## a-SiO2 with 4.1 surface OH sites per nm², band of the Si-H stretch of SiH bonded to two Cl and O (one mode per cell) at the reacting site before the step O-SiHCl2* + H2O → O-SiHCl(OH)* + HCl (earlier: SiHCl3 binds at O-H and loses Cl as HCl), cell area 1.5 nm²
PBEsol results
remark: one small patch, and a learned potential made the glass
mean length of the bonds involved in the stretch: 1.478 Å

## otherwise hydrogen-covered silicon (110) face, band of the Si-H stretch of SiH3 bonded to Ge (one mode per cell) at the reacting site before the step SiH3* → SiH* + H2(g) (at two bonded surface atoms (Ge-SiH3 and Ge-H)), cell area 1.3 nm²
PBEsol results
mean length of the bonds involved in the stretch: 1.495 Å